Calculations on MoN2Nb (11-20) in No. 187 (d_slab = 7.4 Å) with AM05 yield a D(E) averaged from about 0.2 eV below to about 0.2 eV above E_F of 0.437 states/eV per atom.
With DFT-PBEsol, we obtain for PVZr (0 0 1) in No. 62 (d_slab = 15.6 Å) a D(E) averaged from about 0.2 eV below to about 0.2 eV above E_F of 0.670 states/eV per atom.
With DFT-r2SCAN, we obtain for a (11-20) film of PtCu (about 10 Å thick ({110} on the underlying cubic axes), with Co for the outermost Cu) a D(E) averaged from about 0.2 eV below to about 0.2 eV above E_F of 0.543 states/eV per atom, a spin polarization near the Fermi level of -30.14 % and a maximum atom-resolved spin moment of 2.255 Bohr magnetons.
Calculations on δ-tungsten mononitride (11-20) (d_slab = 5.7 Å) with DFT-r2SCAN yield a D(E) averaged from about 0.2 eV below to about 0.2 eV above E_F of 0.211 states/eV per atom.
Calculations on NiPdSi2 in No. 26 with DFT-PBE yield a D(E) averaged from about 0.2 eV below to about 0.2 eV above E_F of 0.275 states/eV per atom.
With DFT-PBE, we obtain for NbO4W (0 1 0) in No. 65 (d_slab = 3.5 Å) a D(E) averaged from about 0.2 eV below to about 0.2 eV above E_F of 0.565 states/eV per atom.
Calculations on the (001) surface of Cu2As in P4/nmm (17.8 Å film) with DFT-PBE yield a D(E) averaged from about 0.2 eV below to about 0.2 eV above E_F of 0.415 states/eV per atom.
With DFT-PBE, we obtain for Al2NiRu (1 1 0) in No. 123 (d_slab = 4.2 Å) a D(E) averaged from about 0.2 eV below to about 0.2 eV above E_F of 0.730 states/eV per atom.